* ordered Hf0.5Zr0.5O2 (space group Pc), (Sc_Hf + F_O) complex, ordered alloy, ground-state structure in each charge state: DD-r2SCAN (remark: not checked against measurements) defect relaxation volume for q = 0 0.3 Å3, strain derivative of the formation energy in charge state 0 under tensile biaxial strain in the (001) plane 9 meV/%, formation energy change per unit tensile strain under [100] uniaxial stress, defect charge 0 4 meV/%
* zinc-blende GaAs (space group F-43m), Ag on Ga's site, in its lowest form at each charge: DFT-HSE06 defect relaxation volume for q = 0 5.7 Å3, strain derivative of the formation energy in charge state 0 under tensile biaxial strain in the (001) plane -30 meV/%, strain derivative of the defect formation energy for uniaxial stress along [110] (tensile strain positive), charge state 0, minimum over defect orientations -39 meV/%, rate of change of the formation energy with uniaxial-stress tensile strain along [110], q = 0, highest value over orientations 10 meV/%
* GaN, (P_N + Ca_Ga) complex, ground-state configuration in each charge state: DFT-r2SCAN (remark: the pair may not be bound; not checked against measurements) Ω_rel for q = -1 with E_F at the valence-band maximum 24.3 Å3, ΔV_rel (q = -1, E_F = E_C) 18.6 Å3, rate of change of the formation energy with equibiaxial tensile strain in (001), charge -1, Fermi level at the top of the valence band -530 meV/%, linear coefficient of E_f(ε) for uniaxial stress in the [100] direction, ε > 0 in tension, charge state -1, ε_F at the VBM -179 meV/%
* β-Si3N4 (space group P63/m), C on N's site next to Mg on Si's site, in its lowest form at each charge: DFT-r2SCAN (remark: not checked against measurements) Ω_rel for q = -1 with E_F at the valence-band maximum 9.9 Å3, ΔV_rel (q = -1, E_F = E_C) 7.6 Å3, rate of change of the formation energy with equibiaxial tensile strain in (001), charge -1, Fermi level at the top of the valence band -379 meV/%, strain derivative of the defect formation energy for uniaxial stress along [100] (tensile strain positive), charge state -1, E_F at the VBM, minimum over defect orientations -150 meV/%, max. dE_f/dε over orientations (uniaxial stress ∥ [100], tensile ε > 0, q = -1, E_F = E_VBM) -59 meV/%
* monoclinic HfO2 (space group P21/c), (Y_Hf + C_O) complex, ground-state configuration in each charge state: DFT-HSE06 (remark: not checked against measurements) defect relaxation volume for q = 0 9.1 Å3
* 4H-SiC (space group P63mc), F interstitial defect adjacent to a vanadium substitutional on Si, ground-state configuration in each charge state: DD-r2SCAN (remark: not checked against measurements) Ω_rel for q = -2 with E_F at the valence-band maximum 14.8 Å3, ΔV_rel (q = -2, E_F = E_C) 13.8 Å3, rate of change of the formation energy with equibiaxial tensile strain in (001), charge -2, Fermi level at the top of the valence band -325 meV/%, strain derivative of the defect formation energy for uniaxial stress along [100] (tensile strain positive), charge state -2, E_F at the VBM, minimum over defect orientations -136 meV/%, max. dE_f/dε over orientations (uniaxial stress ∥ [100], tensile ε > 0, q = -2, E_F = E_VBM) -117 meV/%
* β-Ga2O3 (space group C2/m), (Zn_Ga + Hf_Ga) complex, ground-state configuration in each charge state: DD-r2SCAN (remark: not checked against measurements) Ω_rel for q = +1 with E_F at the valence-band maximum 11.9 Å3, ΔV_rel (q = +1, E_F = E_C) 19.1 Å3
* diamond cubic Si (space group Fd-3m), Bi on Si's site next to Zn on Si's site, in its lowest form at each charge: DD-r2SCAN Ω_rel for q = -1 with E_F at the valence-band maximum 16.0 Å3, ΔV_rel (q = -1, E_F = E_C) 18.7 Å3, rate of change of the formation energy with equibiaxial tensile strain in (001), charge -1, Fermi level at the top of the valence band -125 meV/%, strain derivative of the defect formation energy for uniaxial stress along [110] (tensile strain positive), charge state -1, E_F at the VBM, minimum over defect orientations -63 meV/%, max. dE_f/dε over orientations (uniaxial stress ∥ [110], tensile ε > 0, q = -1, E_F = E_VBM) -54 meV/%
* α-Al2O3, (Cu_i + Ca_Al) complex, ground-state configuration in each charge state: DD-r2SCAN (remark: not checked against measurements) Ω_rel for q = +1 with E_F at the valence-band maximum 23.0 Å3, ΔV_rel (q = +1, E_F = E_C) 31.1 Å3
* InP, point defect Mn_In, ground-state configuration in each charge state: DFT-r2SCAN Ω_rel for q = -1 with E_F at the valence-band maximum -8.2 Å3, ΔV_rel (q = -1, E_F = E_C) -21.9 Å3, rate of change of the formation energy with equibiaxial tensile strain in (001), charge -1, Fermi level at the top of the valence band 32 meV/%, linear coefficient of E_f(ε) for uniaxial stress in the [110] direction, ε > 0 in tension, charge state -1, ε_F at the VBM 16 meV/%
* wurtzite AlN (space group P63mc), Hf on Al's site next to interstitial N, in its lowest form at each charge: DFT-HSE06 (remark: not checked against measurements) Ω_rel for q = +1 with E_F at the valence-band maximum 17.4 Å3, ΔV_rel (q = +1, E_F = E_C) 24.4 Å3, rate of change of the formation energy with equibiaxial tensile strain in (001), charge +1, Fermi level at the top of the valence band -368 meV/%, strain derivative of the defect formation energy for uniaxial stress along [100] (tensile strain positive), charge state +1, E_F at the VBM, minimum over defect orientations -170 meV/%, max. dE_f/dε over orientations (uniaxial stress ∥ [100], tensile ε > 0, q = +1, E_F = E_VBM) -71 meV/%
* CoSi2 (space group Fm-3m), Ni on Co's site near Co on Si's site: DFT-r2SCAN relaxation volume in a 192-site supercell 1.1 Å3, separation between the defect atom and its nearest Co neighbour 2.32 angstrom, QTAIM charge of the Ni defect atom -1.01 e
* cubic In2O3, (Zr_In + Mg_In) complex, ground-state configuration in each charge state: DFT-r2SCAN (remark: not checked against measurements) defect relaxation volume for q = 0 -5.5 Å3, lowest (most negative or least positive) strain derivative of the formation energy among defect orientations, (001) biaxial tension, q = 0 52 meV/%, biaxial strain coefficient of the defect formation energy ((001) plane, tensile positive), highest value over all orientations, charge state 0 63 meV/%, strain derivative of the defect formation energy for uniaxial stress along [110] (tensile strain positive), charge state 0, minimum over defect orientations 13 meV/%, rate of change of the formation energy with uniaxial-stress tensile strain along [110], q = 0, highest value over orientations 25 meV/%
* cubic diamond (C), (Si_C + Mg_C) complex, ground-state configuration in each charge state: DFT-r2SCAN Ω_rel for q = +1 with E_F at the valence-band maximum 16.0 Å3, ΔV_rel (q = +1, E_F = E_C) 16.8 Å3, minimum dE_f/dε over defect orientations for biaxial tensile strain in the (001) plane, q = +1, E_F at the VBM -854 meV/%, biaxial strain coefficient of the defect formation energy ((001) plane, tensile positive), highest value over all orientations, charge state +1, Fermi energy at the valence-band edge -777 meV/%, strain derivative of the defect formation energy for uniaxial stress along [110] (tensile strain positive), charge state +1, E_F at the VBM, minimum over defect orientations -577 meV/%, max. dE_f/dε over orientations (uniaxial stress ∥ [110], tensile ε > 0, q = +1, E_F = E_VBM) -229 meV/%
* monoclinic ZrO2 (space group P21/c), (Ga_Zr + C_O) complex, ground-state configuration in each charge state: DD-r2SCAN (remark: not checked against measurements) Ω_rel for q = -3 with E_F at the valence-band maximum 13.2 Å3, ΔV_rel (q = -3, E_F = E_C) 12.2 Å3, rate of change of the formation energy with equibiaxial tensile strain in (001), charge -3, Fermi level at the top of the valence band -165 meV/%, linear coefficient of E_f(ε) for uniaxial stress in the [100] direction, ε > 0 in tension, charge state -3, ε_F at the VBM -219 meV/%
* zinc-blende BAs, Cu on B's site, in its lowest form at each charge: DD-r2SCAN (remark: not checked against measurements) Ω_rel for q = -2 with E_F at the valence-band maximum 11.3 Å3, ΔV_rel (q = -2, E_F = E_C) 13.3 Å3, rate of change of the formation energy with equibiaxial tensile strain in (001), charge -2, Fermi level at the top of the valence band -157 meV/%, linear coefficient of E_f(ε) for uniaxial stress in the [110] direction, ε > 0 in tension, charge state -2, ε_F at the VBM -77 meV/%
* diamond-cubic Ge (space group Fd-3m), As on Ge's site next to S on Ge's site, in its lowest form at each charge: DD-r2SCAN Ω_rel for q = +1 with E_F at the valence-band maximum 5.0 Å3, ΔV_rel (q = +1, E_F = E_C) 12.7 Å3, rate of change of the formation energy with equibiaxial tensile strain in (001), charge +1, Fermi level at the top of the valence band -30 meV/%, strain derivative of the defect formation energy for uniaxial stress along [110] (tensile strain positive), charge state +1, E_F at the VBM, minimum over defect orientations -65 meV/%, max. dE_f/dε over orientations (uniaxial stress ∥ [110], tensile ε > 0, q = +1, E_F = E_VBM) 36 meV/%